Calculated properties

HISS run on La4Sn3 (I-43d), Ca substituting for La, 12.5% Ca finished: density of states within about 0.4 eV of the Fermi level = 0.502 states/eV per atom
r²SCAN run on Ra2Sn(1 1 1) surface (Fm-3m), thickness t = 19.6 Å finished: surface energy = 0.30 J/m2
PBEsol+SOC run on CoNi2Cu(1 1 0) surface (P4/mmm), thickness t = 3.5 Å finished: density of states within about 0.2 eV of the Fermi level = 1.231 states/eV per atom, largest spin moment on one atom = 1.848 μB, largest orbital moment on one atom, in size = 0.098 μB
HSEsol run on Pd2B (Pnnm), (010) surface, 5.1 Å film finished: theoretical band gap = 0.00 eV